Computed values

RPBE+SOC run on RhAl3 (space group P4/mmm) finished: density of states within about 0.2 eV of the Fermi level = 0.418 states/eV per atom, mean Fermi velocity = 7.123 10⁵ m/s
GLLB-SC run on alpha-gallium sesquioxide, uniaxial ε_[0001] = +2%, ε⊥ = 0 finished: hole mass (harmonic mean over directions) = 1.503 m_e
LDA run on rock-salt lead monoselenide finished: formation energy = -0.52 eV per atom [lab value: formation enthalpy -24.6 kcal/mol (298 K)]
LDA run on Mn2ZrTiO6 (space group R3) finished: lattice constant a = 5.180 Å, lattice constant c = 13.93 Å, density = 5.309 g/cm³, mean distance to the nearest neighbour = 1.972 Å, shortest distance from Ti to its first shell of neighbours = 1.893 Å, longest distance from Ti to its first shell of neighbours = 2.070 Å
PBE+D3(BJ) run on rhombohedral MgSiPAs (space group R3m), (0001) plane strained biaxially by +3%, remaining dimensions unchanged (remark: doubtful: the cell isn't fully relaxed) finished: density of states within about 0.2 eV of the Fermi level = 0.319 states/eV per atom, mean Fermi velocity = 2.937 10⁵ m/s, energy relative to the unstrained cell = 12.17 meV/atom, mean in-plane stress, positive in tension = 2.855 GPa
r²SCAN run on orthorhombic MoAg (space group Cmmm), -1.6% (100) biaxial strain finished: lattice constant a = 3.469 Å, lattice constant b = 4.004 Å, lattice constant c = 4.637 Å, density = 10.51 g/cm³, mean distance to the nearest neighbour = 2.649 Å, shortest distance from Mo to its first shell of neighbours = 2.649 Å
PBEsol run on rhombohedral Ta2WCo9 (space group R3m), ε_[11-20] = +0.75%, uniaxial finished: density of states within about 0.4 eV of the Fermi level = 0.978 states/eV per atom, energy relative to the unstrained cell = 0.747 meV/atom, uniaxial stress, positive in tension = 2.857 GPa
optB88-vdW run on wurtzite boron nitride finished: mean electron effective mass = 0.43 electron masses